Simulation summary

formula  space group  system  theory  substitution energy [eV]
Cd2HgZnSe4  Amm2  Sb substituting for Cd, 1 in 8  r2SCAN meta-GGA  2.60
alpha-SnS  -  Re substituting for Sn, 1 in 16  r2SCAN meta-GGA  3.55
RhCuLi2O4  P2/m  Au substituting for Cu (Au_Cu), substituted fraction x = 1/4  MACE-MPA-0 (machine-learned potential)  1.58
NbMoCo6  Pmm2  Fe substituting for Mo, 1 in 4  MACE-MPA-0 (machine-learned potential)  0.61